1. CsBrCl2 in P63/mmc, start: r²SCAN: G₀W₀@r²SCAN lowest direct QP gap from one-shot GW starting from r2SCAN 5.01 eV, E_g,dir − E_g (G0W0 on r2SCAN) 0.00 eV
2. LaGa(BO3)2 in R-3: HSE computed minimum direct band gap 7.07 eV, computed band-gap energy (incl. SOC) 6.75 eV
3. AgSi2SbAs2 in Cmc21: HSE06+D3 computed electronic band gap 1.03 eV
4. BaCo2(AsO4)2 in R-3: r²SCAN+U computed minimum direct band gap 3.37 eV, computed band-gap energy (incl. SOC) 2.95 eV
5. 2H-LiTaSe2 in P63/mmc: r²SCAN+rVV10 formation energy per atom -1.16 eV atom⁻¹
6. VSiO4 in Cmcm: r²SCAN elastic shear modulus 83 GPa, Young's modulus 203 GPa
7. YAl3O6 in C2/m: r²SCAN incompressibility 162 GPa
8. LuCu2InTe4 in I-4, temperature: 600, bands: hse06, carriers: holes, doping: 19: strained cells' levels (r²SCAN, without spin-orbit coupling) hole deformation potential 0.9 eV
9. CsRbHfMoN4 in P213, (110) facet: r²SCAN ionisation energy 3.11 eV
10. NaPb4LaSe6 in I41/amd, temperature: 600, bands: hse06, carriers: holes, doping: 19: phonons at Γ and the response to a field (r²SCAN) static dielectric constant ε_s (AMSET input) 77.1, effective polar-mode energy E_po 18 meV
11. ZnIr2Se4 in Fd-3m, temperature: 600, bands: hse06, carriers: electrons, doping: 19: AMSET without the carriers' screening of phonons (r²SCAN's bands fitted to HSE06's, with spin-orbit coupling) AMSET-predicted Seebeck coefficient α at 600 K for 10¹⁹ cm⁻³ electron doping -432 uV/K
12. HgWSe2 in P-6m2, (0001) facet: r²SCAN+rVV10 specific surface energy 0.24 J/m2
13. ZnSnO2 in Pbca: HSE net spin moment 0.00 μ_B/atom
14. Cs3In2Sb3 in Cmcm: HSE computed minimum direct band gap 1.10 eV, computed band-gap energy (incl. SOC) 0.82 eV
15. NaVMo2Se6 in P63/mcm: r²SCAN elastic shear modulus 23 GPa, Young's modulus 59 GPa
16. ZnCoRhO4 in Imma: DD-r²SCANH with spin-orbit coupling DD-r2SCANH minimum direct gap minus fundamental gap 0.00 eV